Simulation summary

clean W(110), surface W atom (bonded to H and 10 W; level with the adsorbate-free surface's top heavy atom; one of 4 alike) beside the adsorbed product of the step H2 → H* + H* (H2 dissociates at a bond to H), coverage 0.88 × 10¹⁴ cm⁻² by r2SCAN+rVV10 (remark: the product may have lower forms) -> bond length W-H 2.04 Å, shortest bond length W-W 2.69 Å, longest bond length W-W 3.17 Å
the reaction NH2NH* → NH2N* + H* on Ru(10-15) by RPBE//rev-vdW-DF2 (remark: not checked against measurements) -> reaction energy (each species adsorbed separately) 0.03 eV
gaseous AlMe(OSiMe3)⁺, singlet, rearranged, cation of: methyl(trimethylsiloxo)aluminium by ωB97X-D3(BJ) -> zero-point energy 4.145 eV
calcium-doped ZrO₂, monoclinic P21/c polymorph, 3.12% cation-site substitution, 1.56% of O sites vacant as compensation, polar-phase (111) in-plane lattice, ε∥ = +3%, this phase in its lowest-energy epitaxial orientation, single quasirandom Zr₃₁CaO₆₃ supercell by r2SCAN+rVV10 (remark: not checked against measurements) -> mean static permittivity (at fixed strain) 21.1, static permittivity normal to the film (at fixed strain, with its long axis at about 55° to the film's normal, its twofold axis at about 55° to the film's normal and the normal within its obtuse angle) 21.6, mean optical permittivity 4.94, lowest principal static permittivity (at fixed strain) 17.6, middle principal static permittivity (at fixed strain) 22.2, highest principal static permittivity (at fixed strain) 23.6
antipolar orthorhombic (Pbca) ZrO2 with Ti on 12.5% of the cation sites, stress-free, one quasi-random Zr28Ti4O64 cell by HSE06 on r2SCAN+rVV10 geometries (remark: not checked against measurements) -> highest filled level relative to the polar Pca21 phase's (aligned at the anions) -0.09 eV, lowest empty level relative to the polar Pca21 phase's (aligned at the anions) -0.11 eV
gas-phase dissociation Al(tBu)3⁺ → Al(tBu)2 + tBu⁺ by ωB97M-V//ωB97X-D3(BJ) (remark: not checked against measurements) -> dissociation energy at 0 K 2.09 eV
the reaction Al(N(CH3)2)(Cp)* → Al(Cp)* + N(CH3)2* on Al/Ni-terminated NiAl(110) by rev-vdW-DF2 (remark: this method puts whole depositions too far uphill) -> reaction energy (each species adsorbed separately) 0.38 eV
low-density amorphous InGaZnO₄ (5.24 g/cm³), Ga atom (bonded to 4 O; 3.06 Å from the defect) at interstitial H (charge -1; as H on metal; nearest metals In at 1.9 Å, In at 2.1 Å, Ga at 3.1 Å, Zn at 3.3 Å and Zn at 3.5 Å) by HSE06 on r2SCAN geometries (remark: such values missed their lab check; a learned potential made the glass; usually not the lowest form at this charge; the sign means little, as η is near 1) -> quadrupole coupling C_Q of ⁷¹Ga -12.1 MHz
MgAl2O4 spinel in Fd-3m, interstitial Cu by DFT-r2SCAN (remark: the spin is unsure; a lower state may be missing) -> unpaired electrons (charge +3) 2, unpaired electrons (charge +2) 1, unpaired electrons (charge +1) 0.0, unpaired electrons (charge 0) 1, unpaired electrons (charge -1) 0.0
gas-phase ion-pair formation e⁻ + GeMe(NMe2) → Ge(NMe2)⁺ + CH3⁻ + e⁻ by CCSD(T)//ωB97X-D3(BJ) (remark: not checked against measurements) -> thermochemical threshold energy at 0 K 9.11 eV
fluorinated β-Ga₂O₃(010) with 11.6 F/nm², reaction Ga* + 3 F* + HCl(g) → Ga vacancy + GaF2Cl(g) + HF(g) at a top Ga atom (originally bonded to 3 F and 2 O), surface unit cell of 1.37 nm² by ωB97M-V//r2SCAN+rVV10 (remark: r2SCAN+rVV10 missed its lab check on which materials etch; the surface is metastable, as it has a lower form) -> overall reaction energy per atom removed 4.48 eV
fluorinated m-HfO₂(1̄11) slab with 18.3 F atoms per nm² of surface, Cl atom (bonded to Hf; one of 3 alike) of intact adsorbed HfCl4, coverage 0.76 × 10¹⁴ cm⁻² by r2SCAN ΔSCF on r2SCAN+rVV10 geometries (remark: its lab check passed, but had no case like this; the surface is metastable, as it has a lower form; partly dissociated, with a bond stretched by over 18%; a bond of the surface opens) -> core-level Cl 2p3/2 binding energy (from the vacuum level of the adsorbate-free surface, calibrated to one measured line) 204.82 eV
first transition state in the aqueous oxidation of the Si-Si bond of Si(OH)3-SiH3 (a cluster model of silicon) by HO2⁻, 4 further explicit waters, etchant at 1 mol/L, multistep oxidation; at this point: Si-O forms by B3LYP-D4/C-PCM -> Si-Si distance (bond to the leaving group) 2.327 Å, magnitude of the imaginary frequency 55 cm-1, Si-O distance (forming bond) 2.489 Å, angle between the forming bond and the bond to the leaving group 71 degrees
amorphous SiO2 with one OH group to six Si (modelled as Si36O75H6), reaction Si-O + H2 → Si-H + H-O of one molecule with one Si-O bond, at one 1.61 Å bond picked as typical, with the attacked Si bonded to 4 O, and the leaving O to 2 Si at an angle of 157° to the bond by r2SCAN on r2SCAN+rVV10 geometries (remark: the same calculation in r2SCAN+rVV10 missed its lab check on reaction energies; the glass is a bond-switching model) -> reaction energy (from the free gas and the empty glass, negative if favourable) 1.36 eV
AsIn, point defect Cl_As, charge +2, defect conc. 1E20 cm-3, w/o free-carrier scattering by PBEsol (partly with r2SCAN force constants) + T-matrix and Boltzmann transport (remark: the same calculation in r2SCAN missed its lab check on dopants that give free carriers; the host's gap nearly or wholly closes in this functional) -> lattice thermal conductivity at 300 K (with only the defect's mass change) 19.6 W/(m K)
C substituting for Si at the Σ5 (210)[001] symmetric tilt grain boundary in fluorite NiSi2, one solute atom per 1.30 nm² by DFT-r2SCAN (remark: not checked against measurements; the cut leaves faces that lie above the crystal's plain ones) -> Rice-Wang change in the work of separation per solute atom (negative if embrittling) (solute left where the cleavage finds it) 1.35 eV, change in the work of separation per area (solute left where the cleavage finds it) 0.17 J/m², free-surface segregation energy from a substitutional site in bulk NiSi2 (negative if bound) (solute left where the cleavage finds it) -0.96 eV
hydroxylated monoclinic ZrO2(-111), with 4.5 bridging OH per nm², reaction Zr(NMe2)4 → Zr(NMe2)3* + NMe2* (Zr(NMe2)4 = tetrakis(dimethylamido)zirconium) at a full inhibitor layer of acetic acid (bound by AcOH + OH* → C2H3O2* + H2O; 4.5 per nm²), less one molecule per cell,, 1.33 nm² cell by HSE06-D3(BJ)//r2SCAN+rVV10 (remark: not checked against measurements; in the adsorbed product the ligand only bridges to the surface) -> reaction energy (from the separated reactants to the adsorbed products) -0.27 eV
anatase O₂Ti, nearest-neighbor Hᵢ–Hᵢ pair, +2 charge state, C_2h symmetry by RPBE at r2SCAN's lattice -> bond length H-O (the 2nd shortest at the defect) 0.981 Å, distance H···O (to the nearest acceptor that the other of the defect's two H faces) 2.162 Å, bond length H-O (the shortest at the defect) 0.981 Å, distance H···O (to the nearest acceptor that one of the defect's two H faces) 2.162 Å
gaseous singlet CoH(CH3)Cp(CO) by ωB97X-D3(BJ) (remark: a species has a lower, rearranged form; a species is a high-lying singlet, not what would really form) -> dipole moment 1.95 D
pristine RuAl(110), F atom (bonded to Al and Ru of the surface; one of 2 alike) of reacted F2 (split into 2 × F (on Al and Ru)), coverage 1.00 × 10¹⁴ cm⁻² by RPBE ΔSCF on r2SCAN+rVV10 geometries (remark: its lab check passed, but had no case like this; other products may be lower) -> core-level F 1s binding energy (from the Fermi level, calibrated to one measured line) 684.17 eV
H at the Cu(111)/TaN(0001) coincidence interface with Ta-terminated WC-type TaN, areal solute density 1/0.66 nm⁻², commensurate 4:3 surface cells, θ = 30°, ε(TaN) = -0.6%, -0.6% by DFT-r2SCAN (remark: not checked against measurements; an idealized interface, with no sites tried inside the TaN; the host has moments that may be an artifact; the conductor would break within itself first) -> free-surface segregation energy from an interstitial site in bulk Cu (negative if bound) (solute on the Cu fracture surface) -0.77 eV
reaction HCOOH* + F* → HCOO* + HF* on Mo(110) precovered with 7.1 F per nm², 1.12 nm² surface supercell by optB88-vdW//rev-vdW-DF2 (remark: the same calculation in rev-vdW-DF2 missed its lab check on clean surfaces' barriers; the layer rearranges into a higher form than its reference, and a lower one may exist) -> activation barrier from the separately adsorbed reactants 0.42 eV, energy of the transition state less that on the clean surface, both relative to the gas 0.74 eV
an O vacancy near the interface of HfO2/SiO2 on Si0.75Ge0.25(001) strained to Si, 0.7 Å into the amorphous SiO2 from interface 1, the upper (001) face of Si0.75Ge0.25 against SiO2, total charge 0, reaction: Si-Si + H2 → Si-H + H-Si by r2SCAN + transition-state theory with a kT/h prefactor (remark: one path at one site in one model; the reactants have a lower arrangement; not checked against measurements) -> log10 of the zero-point-corrected forward rate per second (at 125 °C) -0.5, log10 of the zero-point-corrected forward rate per second (at 400 °C) 5.2
gas-phase reaction PbH → Pb + H by a collision-limit estimate on CCSD(T)//PBE0-D3(BJ) (remark: not checked against measurements; spin-orbit coupling is treated only roughly) -> log10 of an upper bound on the high-pressure rate constant in s⁻¹ (200 °C) -5.5, log10 of an upper bound on the high-pressure rate constant in s⁻¹ (300 °C) -2.0, log10 of an upper bound on the high-pressure rate constant in s⁻¹ (400 °C) 0.4